Computed values

At the PBEsol level, monoclinic Cd6SSe4Te (space group C2, #5) shows a lowest optical phonon at the zone centre (negative if imaginary) of 39.28 cm⁻¹.
At the r²SCAN level, the (0001) hexagonal Rh3V surface (space group P6_3/mmc, #194) (12.8 Å film) shows a surface energy of 2.52 J/m2.
At the SevenNet-l3i5 (machine-learned potential) level, a neutral Ga vacancy (site 2 of 3) in Mg2AgGa8 (space group P4/mmm) (33-atom cell, from the pure elements) shows a formation energy of 0.30 eV.
At the r2SCAN+rVV10 level, trigonal Cu2O4ScY (space group P-3m1, #164) shows a volume of 13.9 Å³/atom.
At the r²SCAN level, the (100) surface of Sc2ZrIn (space group I-4m2) (4.3 Å film) shows a work function of 3.08 eV.
At the r2SCAN+D3(BJ) level, Br on the S site (site 1 of 3) in trigonal ordered SnS1.5Se0.5 (space group P3m1, #156) (1 in 12) shows a lattice constant a of 3.727 Å, a lattice constant c of 12.13 Å, a mean distance from the doped site to its 3 nearest neighbours of 2.861 Å and a change in volume per atom of 2.005 %.
At the SOGGA level, the (100) tetragonal Fe2NiW surface (space group I-4m2, #119) (7.2 Å film) shows a magnetic moment of 0.96 μB/atom.
At the r²SCAN level, the (100) surface of Y2Cu2O5 (space group C2/m) (22.9 Å film) shows a density of states within about 0.2 eV of the Fermi level of 0.288 states/eV per atom.
At the PBEsol level, Cl on the C site in rhombohedral AlCTi3 (space group R-3m, #166) (1 in 7) shows a substitution energy of 2.27 eV.
At the HSE06 level, the (11-20) surface of LaIrAl2 (space group R3m) (10.9 Å film) (remark: doubtful: it includes the strain energy of another functional's geometry) shows a surface energy of 1.31 J/m2.
At the HSE06 level, a neutral Sb-on-Ga antisite (site 4 of 6) in Ga6AlSb7 (space group Cm) (42-atom cell, from the pure elements) (remark: doubtful: it includes the strain energy of another functional's geometry) shows a formation energy of 2.42 eV.
At the r²SCAN level, a neutral Sn-on-Cu antisite defect in tetragonal CuPd2Sn (space group P4/mmm, #123) (32-atom cell, from the pure elements) (remark: doubtful) shows a formation energy of 0.93 eV.
At the r²SCAN level, Pb on the Al site (site 2 of 2) in monoclinic Al4Ga3N7 (space group C2/m, #12) (1 in 16) shows a lattice constant a of 9.312 Å, a lattice constant b of 4.174 Å, a lattice constant c of 6.585 Å, a mean distance from the doped site to its 6 nearest neighbours of 2.270 Å and a change in volume per atom of 3.512 %.
According to r2SCAN+rVV10+SOC, the (100) tetragonal Ca2Pd3 surface (space group P4/mbm, #127) (7.0 Å film) (remark: doubtful: it includes the strain energy of another functional's geometry) has a surface energy of 1.20 J/m2.
According to r²SCAN, Mn on the Co site (next to 2 Si and 6 V) in rhombohedral CoSiV (space group R-3m, #166) (12.5% Mn) (remark: doubtful: the moment doesn't fit the electron count, so bands are partly filled on this k-mesh) has a net spin moment of the cell of 1.225 μB and a largest spin moment on one atom of 0.451 μB.
According to PBEsol, tetragonal ordered Mg0.75Zn0.25Au (space group P4/mmm, #123) has a lowest optical phonon at the zone centre (negative if imaginary) of 47.95 cm⁻¹.